ScRuAl5 (P4/mmm), Co substituting for Ru, 1 out of 4 / GGA-PBEsol / density of states within about 0.4 eV of the Fermi level: 0.363 states/eV per atom
NaPt3O4 (Pm-3n), P substituting for O, 1 out of 16 / GGA-PBEsol / density of states within about 0.4 eV of the Fermi level: 0.293 states/eV per atom
Ag2GaS3 (Cc) / PBEsol+D3(BJ) / density of states within about 0.4 eV of the Fermi level: 0.518 states/eV per atom
MgRh4In3 (I4/mmm), neutral vacant Rh site, 32-site supercell / EV93 / density of states within about 0.4 eV of the Fermi level: 0.310 states/eV per atom
TaFe4Al3 (P4/mmm) / r2SCAN+rVV10 / density of states within about 0.4 eV of the Fermi level: 0.655 states/eV per atom / spin polarisation near the Fermi level: -21.71 % / largest spin moment on one atom: 2.048 μB
MnPd12Sb3 (P4/mmm), neutral vacant Pd site (site 4 of 5), 32-site supercell / r²SCAN / density of states within about 0.4 eV of the Fermi level: 0.402 states/eV per atom / spin polarisation near the Fermi level: -3.87 % / net spin moment of the cell: 9.831 μB / largest spin moment on one atom: 4.224 μB
Pd3Cu13 (Amm2), neutral Pd-on-Cu antisite (site 5 of 7), 32-site supercell / HSE06 / density of states within about 0.4 eV of the Fermi level: 0.235 states/eV per atom
Sc3AgIn2 (P-3m1) / GGA-PBEsol / density of states within about 0.4 eV of the Fermi level: 0.833 states/eV per atom
Ru3GeSi2 (P4/mmm), neutral Ru-on-Si antisite, 24-atom cell / GGA-PBEsol / density of states within about 0.4 eV of the Fermi level: 0.340 states/eV per atom
Rh2PtSn (P4/mmm) / r²SCAN / density of states within about 0.4 eV of the Fermi level: 0.764 states/eV per atom
ZrTiN (C2/m), neutral vacant Zr site, 36-site supercell / GGA-PBEsol / density of states within about 0.4 eV of the Fermi level: 0.745 states/eV per atom
Fe5Al (C2/m) / r²SCAN / density of states within about 0.4 eV of the Fermi level: 0.563 states/eV per atom / spin polarisation near the Fermi level: -36.53 % / largest spin moment on one atom: 2.761 μB